r²SCAN predicts that Zr₄TiZn in P4/mmm has a compression modulus of 97 GPa.

r²SCAN gives RbTh₂(PO₄)₃ in C2/c an electron effective mass m_e* at 21° from c of 19 m_0, an electron effective mass along the b axis of 38 m_0 and an electron m* at 7° relative to [101] of 44 m_0.

r²SCAN gives Ti₆VIn in R-3m a Ti-3d N(E_F) per eV per Ti atom of 0.75, a V-3d N(E_F) per eV per V atom of 0.54, an In-5s N(E_F) per eV per In atom of 0.016 and an In-5p N(E_F) per eV per In atom of 0.096.

r2SCAN+rVV10 predicts that Rb₂Ag₂SnTe₄ in Fmm2 has a n(Sn 5p) per atom summed over filled states of 2.3, a n(Te 5s) per atom summed over filled states of 1.8, a barycentre of the filled part of the Te 5s band referenced to the valence band edge E_v of -10.82 eV, a n(Te 5p) per atom summed over filled states of 4.7 and a barycentre of the filled part of the Te 5p band referenced to the valence band edge E_v of -2.12 eV.